Calculated properties

[r2SCAN] MgIrCu [Imma]: imaginary part of the interband dielectric function at 3 eV = 13, imaginary part of the interband dielectric function at 5 eV = 6.3
[r2SCAN] SmAgPb [P6₃mc]: C11 = 128 GPa, C12 = 64.1 GPa, C13 = 37.2 GPa, C33 = 103 GPa, C44 = 45.7 GPa
[r2SCAN] BaIrZn₃ [Pm3̄m]: R(450 nm) = 37 %, R(550 nm) = 30 %, R(633 nm) = 23 %, R(650 nm) = 21 %
[r2SCAN] Pd₄AuAs [C2/m]: DOS at E_F with SOC = 0.39 per eV per atom
[r2SCAN] Ca₂YPaN₄ [P2/m]: hole effective mass at 2 degrees from the direction perpendicular to the bc plane = 0.72 m_e, b-axis hole mass m_h,b = 1.4 m_e, hole band mass in a direction inclined at 2° to [001] = 1.8 m_e
[r2SCAN] IrGeAs [P2₁/c]: C11 = 277 GPa, C12 = 48.8 GPa, C13 = 105 GPa, C22 = 388 GPa, C23 = 116 GPa, C33 = 322 GPa
[r2SCAN] ScZrIrPt [F4̄3m]: minimum Sc–Ir interatomic distance = 2.85 Å, minimum Sc–Pt interatomic distance = 2.85 Å, minimum Zr–Ir interatomic distance = 2.85 Å
[r2SCAN shifted to the HSE06 gap] CuCdF₄ [I4/mcm]: refractive index at 589 nm (E ⊥ c) = 1.55, refractive index n in the crystallographic c direction at λ = 589 nm = 1.58
[r2SCAN] LiSr2AtO6 [C2/m]: calculated minimum direct band gap = 1.77 eV, calculated E_gap with SO coupling = 1.78 eV, calculated smallest direct gap including spin–orbit coupling (SOC) = 1.81 eV
[r2SCAN] ScMgPdPt [P4mm]: electronic DOS at the Fermi energy = 0.44 per eV per atom
[r2SCAN+rVV10] Cs₃AsO₃S [P2₁/m]: C11 = 38.2 GPa, C12 = 13.1 GPa, C13 = 22.8 GPa, C22 = 48.6 GPa, C23 = 19.6 GPa, C33 = 56.0 GPa
[HSE06] FeSnF₆ [C2/m]: calculated VBM–CBM gap = 2.5 eV
[r2SCAN] Ba₄TiIrO₈ [Cmmm]: calculated VBM–CBM gap = 0.2 eV
[r2SCAN] Sc₆NiIn₂ [P6̄2m]: formation energy from the elements = -0.4 eV per atom
[r2SCAN] Rb₃K₂AgF₆ [C2/m]: volume per atom = 20 Å3/atom
[r2SCAN] La3Ag3Au2 [P-62m]: imaginary part of the interband dielectric function at 0.5 eV = 95, imaginary part of the interband dielectric function at 0.75 eV = 44, imaginary part of the interband dielectric function at 1 eV = 30, imaginary part of the interband dielectric function at 1.25 eV = 18, imaginary part of the interband dielectric function at 1.5 eV = 17, imaginary part of the interband dielectric function at 2 eV = 13
[r2SCAN] Mg2Ru2SnGe [P4mm]: imaginary part of the interband dielectric function at 3 eV = 11, imaginary part of the interband dielectric function at 5 eV = 8.5
[r2SCAN] Ca₃In₂Al [Cmmm]: shear modulus G = 23.8 GPa, E = 59.2 GPa, Poisson's ratio = 0.24, crystallographic density D_x = 3.81 g/cc, incompressibility K = 38.6 GPa, universal anisotropy index A^U = 3.5
[HSE06] K2NbCl6 [P4/mnc]: calculated minimum direct band gap = 1.40 eV
[r2SCAN] Ca₅Cu [P4/mmm]: Cu 3d orbital occupancy per atom = 9.9, centre of gravity of the occupied Cu 3d states with respect to the Fermi energy = -2.74 eV
[r2SCAN] CaCu3Sn2 [C2/m]: Cu 3d orbital occupancy per atom = 9.8, centre of gravity of the occupied Cu 3d states with respect to the Fermi energy = -3.22 eV, Sn 5s orbital occupancy per atom = 1.6, centre of gravity of the occupied Sn 5s states with respect to the Fermi energy = -7.60 eV, Sn 5p orbital occupancy per atom = 3.5, centre of gravity of the occupied Sn 5p states with respect to the Fermi energy = -2.79 eV
[HSE06] C₇H₄O₂SZn [C2/c]: calculated minimum direct band gap = 3.71 eV, calculated E_gap with SO coupling = 3.71 eV
[r2SCAN] Sc5NiZn4 [P4/mmm]: unscreened Drude plasma energy = 4.43 eV, lowest unscreened intraband plasma energy over electric-field directions = 4.03 eV, lowest plasmon frequency = 13.41 eV, solar absorptance α_s (opaque) = 47 %, visible light transmittance of a 10 nm film = 33 %, width of the photon-energy range with hyperbolic dispersion = 0.00 eV
[r2SCAN] Zr₄Mn₂In₅ [P2/m]: logarithmic volume derivative of the magnetic moment = 1.17, incompressibility K = 86.9 GPa